Simulation summary

(001)-oriented polar orthorhombic ZrO₂ (space group Pca2_1) between short-circuited (110)-oriented molybdenum electrodes, 8 cation planes thick, bcc Mo strained to fit the film, abrupt single-domain model, polarization counted from cubic fluorite, with 1 O added for each outermost cation at its top interface, polarized away from the top interface, planes counted from the interface that the polarization points away from | r²SCAN+rVV10 (remark: not checked against measurements) | out-of-plane polar cation–anion displacement δz in cation plane 1 0.30 Å | out-of-plane polar cation–anion displacement δz in cation plane 2 0.26 Å | out-of-plane polar cation–anion displacement δz in cation plane 3 0.27 Å | out-of-plane polar cation–anion displacement δz in cation plane 4 0.27 Å | out-of-plane polar cation–anion displacement δz in cation plane 5 0.28 Å | out-of-plane polar cation–anion displacement δz in cation plane 6 0.28 Å
amorphous InZnO_x (In/Zn = 2/1), In atom (bonded to 6 O; 3.68 Å from the defect) at an O vacancy (charge +2; the missing O was bonded to 4 In; nearest metals In at 2.3 Å, In at 2.4 Å, In at 2.5 Å, In at 2.8 Å and Zn at 3.4 Å) | LAK on r²SCAN geometries (remark: such values missed their lab check, which had only other elements; a learned potential made the glass) | indium-115 quadrupolar coupling C_Q -265 MHz
the reaction Pt(MeCp)(CH3)3(g) + 13 O2(g) → Pt(s) + 9 CO2(g) + 8 H2O(g) | ωB97M-V with measured sublimation enthalpies (remark: this method missed its lab check) | reaction enthalpy ΔH at T = 298 K -57.76 eV
Al3Ni2 (space group #164), bismuth at the aluminum position, the lowest of the inequivalent sites | DFT-r2SCAN (remark: not checked against measurements) | solution energy of Bi relative to bulk Bi and bulk Al 2.07 eV
a regular Al-O bond near the interface of Al2O3 on 4H-SiC(0001), 1.3 Å into the amorphous Al2O3 from interface 1, the Si face, (0001), of 4H-SiC against Al2O3, total charge 0, reaction: among the atoms of Al-O + HF, a step that breaks O-H and forms O-H | RPBE + transition-state theory with a kT/h prefactor (remark: one path at one site in one model; a more direct path may be much lower; not checked against measurements) | decadic logarithm of the forward rate constant in 1/s, corrected for zero-point energy, at 125 °C 0.4 | decadic logarithm of the forward rate constant in 1/s, corrected for zero-point energy, at 400 °C 5.7 | log10 of the ZPE-corrected reverse rate constant in s⁻¹ at 125 °C 5.0 | log10 of the ZPE-corrected reverse rate constant in s⁻¹ at 400 °C 8.5
dissociation of adsorbed SiH₂I₂ into adsorbed SiH₂I and I on Br-covered, Si-terminated tetragonal MoSi₂(112) (6.5 Br nm⁻²), in-plane cell area 1.24 nm² | r²SCAN+rVV10//rev-vdW-DF2 (remark: the same calculation in rev-vdW-DF2 missed its lab check on clean surfaces' barriers; the layer has a lower arrangement that the search missed; the barrier may be too high, as the path starts above the reactants' lowest state; the surface itself rearranges; the layer rearranges into a higher form than its reference, and a lower one may exist; it binds differently on the clean surface) | ΔETS relative to the clean surface (gas-phase reference for both) 2.34 eV
SiH2(NHtBu)2 adsorbed on bare Ta(110), coverage 0.81 per nm², reacted: split into SiC8H21N2 (on Ta) and H (on Ta), 1 Si-H bond opened | vdW-DF2 (remark: the same calculation in r2SCAN+rVV10 missed its lab check; other products may be lower) | reactive chemisorption energy, gas-phase reference (negative = exothermic) -2.26 eV
gaseous HfH2F2, name: difluorodihydridohafnium | binary-encounter-Bethe (BEB) theory on G0W0 levels//ωB97X-D3(BJ) (remark: not checked against measurements) | total electron-impact ionization cross section at 12 eV 0.0761 Å² | total electron-impact ionization cross section at 15 eV 0.756 Å² | total electron-impact ionization cross section at 20 eV 2.33 Å² | total electron-impact ionization cross section at 30 eV 4.57 Å² | total electron-impact ionization cross section at 50 eV 6.46 Å² | total electron-impact ionization cross section at 70 eV 7.10 Å²
a-In–Ga–Zn–O with cation ratio In:Ga:Zn = 2:1:3, Ga atom (bonded to 4 O; 3.63 Å from the defect) at an O vacancy (charge 0; the missing O was bonded to 2 In and 1 Zn; nearest metals In at 1.7 Å, In at 2.2 Å, Zn at 2.4 Å, In at 3.0 Å and In at 3.1 Å) | HSE06 on r²SCAN geometries (remark: such values missed their lab check; a learned potential made the glass; the sign means little, as η is near 1) | ⁷¹Ga quadrupolar coupling constant C_Q -16.1 MHz
Zr substituting for Al at the Σ5 (210)[001] symmetric tilt grain boundary in CsCl-type NiAl, Zr boundary coverage Γ = 1/(0.37 nm²), extension normal to the boundary at 0 K with the in-plane lattice clamped, bicrystal with 88 sites, least width 5.7 Å and 14 Å between adjacent boundaries | DFT-PBEsol (remark: not checked against measurements; too small to tell from the scatter between runs) | theoretical tensile strength change compared with the solute-free boundary -2.6 %
monoclinic HfO2 (space group P21/c), Al on Hf's site next to Y on Hf's site, charge -2 | DFT-r2SCAN | atoms-in-molecules (AIM) charge of one oxygen atom 0.8 Å from the defect's center -1.45 e | atoms-in-molecules (AIM) charge of one oxygen atom 2.2 Å from the defect's center -1.38 e | atoms-in-molecules (AIM) charge of one oxygen atom 2.3 Å from the defect's center -1.40 e | atoms-in-molecules (AIM) charge of one oxygen atom 2.5 Å from the defect's center -1.37 e | atoms-in-molecules (AIM) charge of one hafnium atom 2.8 Å from the defect's center 2.62 e | atoms-in-molecules (AIM) charge of one hafnium atom 3.0 Å from the defect's center 2.64 e
surface-hydroxylated α-Al₂O₃(0001) with bridge-bonded OH at an areal density of 15.3 nm⁻², gain peak (mostly the umbrella of CH3 bonded to C) in the infrared difference spectrum (after less before, reacting groups only, field normal to the surface, 20 cm-1 line width) of the step Ru(dmbd)(CO)3 → Ru(dmbd)(CO)2* + CO (dmbd = 2,3-dimethylbutadiene), in-plane cell area of 1.4 nm² | r²SCAN+rVV10 (remark: such values missed their lab check in r2SCAN+rVV10; the product may have lower forms) | harmonic frequency ω 1400 1/cm
silicon monovacancy near the interface of Si₂N₂O with the (001) face of silicon, 0.9 Å deep in the Si from interface 1, site with 2 N and 2 Si bonds | DFT-HSE06 (remark: one site in one model; its rebonding leaves an atom further out short of a bond) | total spin moment in charge state +2 0.00 μB | minimum N-Si distance across the vacancy (q = +2) 1.76 Å
additional Br atom in a-Ti₃₇Al₂₇C₃₆, in equilibrium with ideal Br₂(g), most favorable site 50% filled, mean across cells | DFT-r2SCAN (remark: not checked against measurements; a most stable site has a host atom moved to another place, and a lower one may have been missed; a site's energy may be too low, if the glass itself settled; the glass itself settled at a site, which makes this unsure; a learned potential made the glass) | decadic logarithm of the 25 °C gas pressure in bars 5.9 | decadic logarithm of the 100 °C gas pressure in bars 6.6 | decadic logarithm of the 400 °C gas pressure in bars 7.6
pre-reaction complex of the gas-phase insertion Ta(CH₃)₃Cl₂ + SiCl₂ → Ta(SiCl₂CH₃)(CH₃)₂Cl₂, in the singlet electronic state | PBE0-D3(BJ)//ωB97X-D3(BJ) (remark: not checked against measurements) | enthalpy minus the summed enthalpies of the isolated reactants, all at 298 K -19.2 kJ mol⁻¹
2×1-reconstructed Si₀.₅Ge₀.₅(100) surface, one F per dimer atom, etch step F2(g) → F (on a further Ge) + F (on a further Si), with the surface's Si-Ge and Ge-F parted, and Ge-F formed (the first reaction of F2 near the Si-Si back bond of (*Si)SiF3; once the site has reacted with 2 F2), near the site: one Si atom starts bonded to Si at 2.34, Si at 2.36, Si at 2.38, Ge at 2.40 Å, 1.22 nm² cell | HSE06-D3(BJ)//r²SCAN+rVV10 (remark: not checked against measurements; one random arrangement of the alloy) | E_ads of the reactant prior to reaction (more negative = stronger binding) -0.04 eV | reaction energy from the separated reactants to the product -5.74 eV
H–Si(100)(2×1) with one Si–H bond per dimer atom, band of the symmetric B-H stretch of BH2 bonded to B (one mode per cell) at the reacting site after the step Si-H* + B2H6 → Si-B2H5* + H2, in-plane cell area of 1.2 nm² | DFT-PBEsol (remark: not checked against measurements; the product may have lower forms) | IIR per cell (E ⊥ surface) 0.4 km/mol
gaseous Ni(EtCp)(OH), name: (ethylcyclopentadienyl)(hydroxo)nickel | G0W0@ωB97X-D3(BJ)//ωB97X-D3(BJ) (remark: not checked against measurements) | binding energy of occupied level 1 counted down from the HOMO, degenerate levels counted once 8.1 eV | binding energy of occupied level 2 counted down from the HOMO, degenerate levels counted once 8.3 eV | binding energy of occupied level 3 counted down from the HOMO, degenerate levels counted once 9.1 eV | binding energy of occupied level 4 counted down from the HOMO, degenerate levels counted once 9.3 eV | binding energy of occupied level 5 counted down from the HOMO, degenerate levels counted once 9.7 eV | binding energy of occupied level 6 counted down from the HOMO, degenerate levels counted once 9.9 eV
Ga dangling bond with three N back-bonds and added NH₂ near the Si₃N₄ interface on the polar faces of GaN, 0.6 Å inside GaN from interface 1, Si₃N₄/GaN on the (0001) Ga face | DFT-HSE06 (remark: one site in one model; the site was built around H, so may be tight; a lower structure may be missing; its depth differs with its charge; not checked against measurements) | NH₂ binding energy (positive = bound) vs. the free radical, charge state 0 before and after 2.70 eV | binding energy (positive if bound) relative to a free NH₂ radical, Fermi level at the VBM of GaN 0.14 eV | energy released on binding a free NH₂ radical, Fermi level at the middle of the GaN band gap 1.75 eV | binding energy (positive if bound) relative to a free NH₂ radical, Fermi level at the CBM of GaN 2.60 eV
amorphous GaZnO_x (Ga/Zn = 5/1), Ga atom (neighbours O at 1.82, 1.86, 1.90 and 1.94 Å; nearest metal Ga at 2.94 Å; 2.2 Å from the defect) at an O vacancy (charge +2; the missing O was bonded to 3 Ga; nearest metals Ga at 2.2 Å, Ga at 2.3 Å, Ga at 2.4 Å, Ga at 2.9 Å and Ga at 3.3 Å) | DFT-r2SCAN (remark: not checked against measurements; a learned potential made the glass; without the cell's charged background, about 0.2 eV higher per unit of positive charge; with the core hole its sign may differ) | initial-state gallium 1s core-electron binding energy minus its mean value in the film without defects 0.51 eV | initial-state Ga 1s core-level shift (CLS) from the same atom's binding energy in the pristine structure 0.81 eV
the reaction Si2H6* → 2 SiH3* on Ni/Si-terminated NiSi(111) precovered with 1.7 CH2CHCH2 per nm², 1.16 nm² cell | harmonic transition-state theory on optB88-vdW//rev-vdW-DF2 (remark: the same calculation in rev-vdW-DF2 missed its lab check on clean surfaces' barriers; the saddle has no imaginary mode on a rigid slab; the surface itself rearranges; an earlier saddle may be higher) | log10 of the site-normalized backward rate constant in s⁻¹ at unit coverages, 300 °C -2.8 | common logarithm of the reaction probability per surface collision from the gas phase at 300 °C, layer blocking not included -1.9
hydroxylated bixbyite In₂O₃(111) surface with a bridging OH density of 3.4 nm⁻², reaction OH* + phenol → OPh* + H2O (surface group's replacement), A = 1.78 nm² per surface cell | r²SCAN+rVV10 | ZPE contribution to the adsorption energy of the precursor state before reaction -0.01 eV
a free-standing (001) film of 6 cation layers cut from monoclinic (P21/c) HfO2, 2×1 cell, bare, doped with 1 La for Hf and 1 F for O per 53 Å² cell, dopants in the middle layers | r²SCAN on r²SCAN+rVV10 geometries (remark: not checked against measurements) | ΔE_sol for host + hexagonal La₂O₃ + HF → La-doped host + monoclinic HfO₂ + H₂O 0.178 eV per La | magnitude of the dopant-induced change in the vacuum potential step across the slab 0.35 eV
4H-SiC, Ge_Si–B_C complex, 4H polytype, charge 0, spin 1/2, on the hexagonal site of Si and the quasi-cubic site of C, about C1 symmetry, nucleus: Si with 3 C at 1.89 to 1.90 Å and 1 B at 1.91 Å, 1.91 Å from the atom with the most spin, mean of 2 alike | PBEsol on HSE06 geometries (remark: the isotropic part lacks core polarization) | ²⁹Si Fermi contact term 12.8 MHz | anisotropic ²⁹Si hyperfine constant b (A∥ = a + 2b) 0.29 MHz
reaction Ir(CH2CHCHCH2)(Cp)* + O* → Ir(CH2CHCCH2)(Cp)* + OH* on Ir(111) precovered with 7.4 O per nm², in-plane cell area 1.61 nm² | r²SCAN+rVV10//rev-vdW-DF2 (remark: the same calculation in rev-vdW-DF2 missed its lab check on clean surfaces' barriers; the barrier may be too high, as the path starts above the reactants' lowest state; a lower path, on which other bonds change too, may exist; the clean surface's cell may differ in width; the clean surface's value is doubtful) | ΔETS relative to the clean surface (gas-phase reference for both) 1.68 eV
iridium oxide IrO₂ (space group P4₂/mnm), Au_Ir, chemical-potential range limited by precipitation of the pure elements or by vacancies forming spontaneously, without other compounds as competing phases | DFT-r2SCAN (remark: not checked against measurements) | Au impurity formation energy in the Ir-rich limit, referenced to bulk Au 3.68 eV | Au impurity formation energy in the O-rich limit, referenced to bulk Au 0.83 eV
extra Mo atom in amorphous sp²-bonded BN, cell average, taking the minimum-energy configuration from each cell | DD-PBE0 on r²SCAN geometries (remark: not checked against measurements; the glass is a bond-switching model) | charge-state transition level (+1/+2) referenced to the VBM 1.82 eV | charge-state transition level (0/+1) referenced to the VBM 2.54 eV
gaseous GeF2(NH2)2, name: diaminodifluorogermane | binary-encounter-Bethe (BEB) theory on G0W0 levels//ωB97X-D3(BJ) (remark: not checked against measurements) | Maxwell-averaged electron ionisation rate coefficient ⟨σv⟩ at Te = 2 eV 1.1e-16 m³/s | Maxwell-averaged electron ionisation rate coefficient ⟨σv⟩ at Te = 3 eV 1.1e-15 m³/s | Maxwell-averaged electron ionisation rate coefficient ⟨σv⟩ at Te = 5 eV 9e-15 m³/s | Maxwell-averaged electron ionisation rate coefficient ⟨σv⟩ at Te = 10 eV 5.6e-14 m³/s
Al3Sc (space group Pm-3m), L12 structure, in biaxial tension in (110), equal strains in the plane, free along its normal | DFT-r2SCAN (remark: past the first instability in r2SCAN) | change in volume when biaxially strained by 14% 25.2 % | change in volume when biaxially strained by 16% 29.2 % | change in volume when biaxially strained by 18% 33.3 % | change in volume when biaxially strained by 20% 37.3 % | change in volume when biaxially strained by 22% 41.5 % | change in volume when biaxially strained by 24% 45.7 %
(101) surface of α-cristobalite SiO₂ with a single-silanol density of 4.9 nm⁻², etch step (*O)3Si(CF3) + HCl(g) → (*O)3SiCl + CHF3(g) (HCl replacing CF3), simulation cell of 1.63 nm² | rev-vdW-DF2//r²SCAN+rVV10 (remark: r2SCAN+rVV10 missed its lab check on barriers) | energy barrier from the adsorbed reactants to the transition state 2.62 eV
Ni3Si (space group Pm-3m), Mg migration by the vacancy mechanism, on Ni's site, paired with a vacancy of Ni | PBEsol on r²SCAN geometries (remark: not checked against measurements) | solute–vacancy binding energy (positive = attractive) 0.26 eV
AbA–BcB–CaC–BcB–CaC–BcB-stacked 6-layer MoS₂ slab, atomic planes listed from the bottom, A/B/C for anions and a/b/c for cations | r²SCAN+rVV10 (remark: not checked against measurements) | site-averaged electrostatic potential difference φ_5 − φ_4 (layers indexed bottom to top) -54.4 mV | areal density of electrons transferred upward from layer 4 to layer 5 1.80 ×10¹² cm⁻² | site-averaged electrostatic potential difference φ_6 − φ_5 (layers indexed bottom to top) 45.1 mV | areal density of electrons transferred upward from layer 5 to layer 6 -1.67 ×10¹² cm⁻²